First-principles data

When monoclinic Cs4Rb3AgCl8 (C2/m) is calculated with r2SCAN+rVV10, the average volume per atom is 35.8 A^3/atom.

When Ti2TaZn (P4/mmm) is calculated with DFT-r2SCAN, the average volume per atom is 16.8 A^3/atom.